At the MACE-MPA-0 (machine-learned potential) level, MgLa2CoCu [P4/mmm] (remark: without LO-TO splitting) shows a top zone-centre optical mode of 372 cm^-1.

According to HSE06, HfPdRuGa [F-43m] (remark: without LO-TO splitting) has a top zone-centre optical mode of 168 cm^-1.